chromium oxybromide, two-dimensional crystal, biaxial strain ε∥ = +3%; PBEsol; mh* (harmonic average over directions) 0.554 m₀; largest local magnetic moment (spin contribution) 2.457 μB; strain energy 19.88 meV/atom; mean normal membrane stress (tension positive) 4.816 N/m
15R-zinc sulphide, sheared by +6.75% between the [11-20] and [1-100] axes; PBEsol; mh* (harmonic average over directions) 0.417 m₀; strain energy 9.241 meV/atom; shearing stress 2.276 GPa [experiment: unstrained ZnS (phase not stated): hole mass 0.57 m_e (average weighted mass)]
rhombohedral ordered Mg0.25Cd0.75S [R3m], +1.6% axial strain in the [0001] direction; PBE (remark: doubtful: the differences between the cells may be largely numerical noise or rounding); mh* (harmonic average over directions) 0.424 m₀
monoclinic KH2PO3S [Cm], (010) plane strained biaxially by +1%, remaining dimensions unchanged; LDA (remark: doubtful); mh* (harmonic average over directions) 7.538 m₀